CrPdNi4 (F-43m) by MS-PBEl (remark: not the ground state) → magnetization M 0.99 μB/atom
Al3Fe2Mn (P4/mmm, #123) by PBEsol+SOC → magnetization M 0.53 μB/atom
Mn3AuN (P-4m2) by HSE → magnetization M 0.00 μB/atom
monoclinic wolframite-type WCuO4, +1% biaxial strain in the (010) plane by GGA-PBEsol (remark: not the ground state) → magnetization M 0.16 μB/atom
CrSnO2 (P63/mmc), -0.75% biaxial strain in the (11-20) plane by r²SCAN → magnetization M 0.74 μB/atom
CaRuO4 (I41/a) by mTASK → magnetization M 0.00 μB/atom
ULi3O4 (I4/mmm, #139) by r2SCAN+SOC → magnetization M 0.12 μB/atom
FeTa5 (P4/mmm, #123) by MS2 → magnetization M 0.09 μB/atom
Ni3Rh2 (Immm, #71), -1% biaxial strain in the (100) plane by DFT-LDA → magnetization M 0.00 μB/atom
BiOsBa2O6 (R-3, #148), at 6 GPa by r2SCAN+rVV10 (remark: not the ground state) → magnetization M 0.30 μB/atom
stannite SnMnCu2Se4 (I-42m, #121) by r2SCAN+rVV10 → magnetization M 0.62 μB/atom
CoWZrSi2 (I-4m2, #119), -3% biaxial strain in the (110) plane by r²SCAN → magnetization M 0.38 μB/atom